Computed values

Q: What does PBEsol + a Boltzmann-Landauer line model give for a polycrystalline hcp Ru interconnect line with a 1 nm nonconducting liner (trench twice as deep as wide, 295 K, diffuse walls, grains as long as the conductor is wide) (remark: not checked against measurements; some of the line model's inputs missed their lab checks; the grain boundaries' resistance may not be converged)?
A: The line resistance (8 nm trench width) is 2620 Ω/μm, the line resistance (10 nm trench width) is 1270 Ω/μm, the line resistance (15 nm trench width) is 376 Ω/μm, the line resistance (20 nm trench width) is 169 Ω/μm, the line resistance (50 nm trench width) is 17.2 Ω/μm and the line resistance (12 nm trench width) is 722 Ω/μm.

Task: estimate the r²SCAN result for an O atom (bonded to 2 In and 2 Zn; 3.61 Å from the defect) at interstitial H (charge +1; as a hydroxyl; nearest metals Ga at 2.4 Å, In at 2.6 Å, Zn at 2.7 Å, Zn at 2.7 Å and Ga at 2.9 Å) in InGaZnO4 (amorphous, quench rate = 3 K/ps) (remark: not checked against measurements; a learned potential made the glass; without the cell's charged background, about 0.2 eV higher per unit of positive charge; with the core hole its sign may differ).
Answer: O 1s BE shift (initial state only) vs. mean O BE of the defect-free film -0.03 eV and initial-state O 1s core-level shift (CLS) from the same atom's binding energy in the pristine structure 0.05 eV

Task: estimate the r²SCAN result for F at the O position adjacent to a vacancy on the Si sublattice in α-quartz SiO2 (charge -1, C1 symmetry, local vibrational mode: the 2nd highest of 2, mainly a stretch of Si-F, in a phonon gap) (remark: its lab check passed, but had no case like this).
Answer: Δω_harm (²⁸Si→³⁰Si, one Si at 1.57 Å from defect F) -13.0 cm^-1

Task: estimate the r2SCAN molecular dynamics result for one impact of a neutral 5 eV F atom on bare (-111)-oriented monoclinic HfO2 surface (normally incident, aimed 0.80 Å from O at depth 1.2 Å and 1.59 Å from Hf at depth 1.2 Å, substrate temperature 0 K, depths relative to the highest substrate atom, negative above it) (remark: one trajectory, not a mean).
Answer: projectile depth at 59.1 fs 0.14 Å, projectile depth at 87.6 fs 0.03 Å, projectile depth at 114.6 fs 0.39 Å, projectile depth at 144.6 fs 0.11 Å, projectile depth at 210.6 fs -0.55 Å and projectile depth at 252.3 fs -0.68 Å

Task: estimate the transition-state theory on ωB97M-V//r2SCAN+rVV10 result for the etch step (*Si)3SiH + HF(g) + H2O(g) → (*Si)2SiHF + *SiH + H2O(g) (HF breaking the Si-Si back bond, with H2O as the proton's relay) on Si(111) whose top-layer Si atoms each carry one H (1.15 nm² supercell) (remark: r2SCAN+rVV10 missed its lab check on barriers).
Answer: log10(k/s⁻¹) from the adsorbed state at 25 °C -26.7, log10(k/s⁻¹) from the adsorbed state at 250 °C -10.7 and log10(k/s⁻¹) from the adsorbed state at 600 °C -2.1

Q: What does harmonic transition-state theory on RPBE//rev-vdW-DF2 give for the reaction SiI* → I* + Si* on Si-terminated tetragonal MoSi2(112) (remark: the surface itself rearranges)?
A: The log₁₀ of the forward rate constant kf (s⁻¹) at 200 °C is 10.9, the log₁₀ of the forward rate constant kf (s⁻¹) at 300 °C is 11.1 and the log₁₀ of the forward rate constant kf (s⁻¹) at 400 °C is 11.2.

Q: What does HSE06 on r2SCAN geometries give for the inclusion of four cubically stacked layers on (0001) in GaAs (space group P6_3mc) (both interfaces combined)?
A: The potential energy offset for electrons across the fault, cation-face side minus anion-face side is -0.010 eV.